SrPbZr3O8 (Cm) | AM05 (remark: doubtful) | mean electron effective mass: 1.88 electron masses
monoclinic K<sub>2</sub>Na<sub>2</sub>ThO<sub>4</sub> (C2/m, No. 12) | rMS-RPBEl | mean electron effective mass: 0.62 electron masses
monoclinic CaSn<sub>2</sub>Se<sub>3</sub> (C2/m, No. 12) | DFT-HSE06 (remark: doubtful) | mean electron effective mass: 0.18 electron masses
TiGeTe6 (C2/m), sheet, 2 layers | r²SCAN+D3(BJ) | mean electron effective mass: 0.13 electron masses
Ge5SSe3Te (R3m) | DFT-r2SCAN | mean electron effective mass: 0.25 electron masses
Mo2S2SeTe (Pm) | r²SCAN+D3(BJ) | mean electron effective mass: 0.68 electron masses
orthorhombic silver(I) tricyanomethanide (Ima2, No. 46), two-dimensional structure, 1L | HISS | mean electron effective mass: 2.34 electron masses
rhombohedral La<sub>2</sub>CoAlO<sub>6</sub> (R-3, No. 148) | WC | mean electron effective mass: 1.39 electron masses
trigonal SrH<sub>2</sub>S<sub>2</sub> (P-3m1, No. 164), two-dimensional structure, 4-layer | HSE06+D3 (remark: doubtful) | mean electron effective mass: 0.65 electron masses
monoclinic ordered ZrGe<sub>0.5</sub>Si<sub>0.5</sub>O<sub>4</sub> (C2, No. 5) | DFT-PBEsol | mean electron effective mass: 0.76 electron masses
rhombohedral Sb<sub>2</sub>S<sub>2</sub>Te (R3m, No. 160), two-dimensional structure, 2-layer | HSE06+D3(BJ) | mean electron effective mass: 0.16 electron masses
monoclinic ordered Mg<sub>0.5</sub>Cd<sub>0.5</sub>Te<sub>0.5</sub>S<sub>0.5</sub> (Cm, No. 8) | SOGGA | mean electron effective mass: 0.15 electron masses
trigonal BaMg<sub>2</sub>PNO<sub>8</sub> (P3, No. 143) | DFT (LDA) | mean electron effective mass: 0.51 electron masses
tetragonal KLiAgVO<sub>4</sub> (I-4, No. 82) | LAK | mean electron effective mass: 1.54 electron masses
monoclinic InCuHfS<sub>3</sub> (P2<sub>1</sub>/m, No. 11) | DFT-PBEsol (remark: doubtful) | mean electron effective mass: 0.64 electron masses
orthorhombic SrPb<sub>4</sub>S<sub>5</sub> (Immm, No. 71) | DFT-r2SCAN (remark: doubtful) | mean electron effective mass: 0.44 electron masses
monoclinic ordered In<sub>0.25</sub>Ga<sub>0.75</sub>VO<sub>4</sub> (C2, No. 5) | DFT-PBEsol | mean electron effective mass: 1.73 electron masses
tetragonal ordered BeGe<sub>0.5</sub>Si<sub>0.5</sub>As<sub>2</sub> (I-4, No. 82) | DFT-r2SCAN | mean electron effective mass: 0.31 electron masses
Cu2CdGeSe2S2 (Fmm2) | DFT-r2SCAN | mean electron effective mass: 0.10 electron masses
orthorhombic SrAu<sub>2</sub>SnS<sub>4</sub> (I222, No. 23) | PBEsol+D3(BJ) | mean electron effective mass: 0.41 electron masses
monoclinic Ca<sub>4</sub>Ag<sub>4</sub>BiSb<sub>3</sub> (Pm, No. 6) | DFT-HSE06 | mean electron effective mass: 0.46 electron masses
monoclinic In<sub>3</sub>Ga<sub>3</sub>Se<sub>4</sub>Te<sub>2</sub> (Cm, No. 8) | rev-vdW-DF2 (remark: doubtful: the gap is so narrow that the bands may be inverted) | mean electron effective mass: 0.07 electron masses
LiH3SO (C2/m) | rev-vdW-DF2 | mean electron effective mass: 0.50 electron masses
orthorhombic KSrCaBiO<sub>5</sub> (Imm2, No. 44) | r²SCAN+D4 | mean electron effective mass: 0.59 electron masses